First-principles data

(101) MgSc$_3$Fe$_2$ surface (P4/mmm), 11.9-Å-thick slab | hybrid DFT (HSE06) (remark: doubtful) | work function 3.32 eV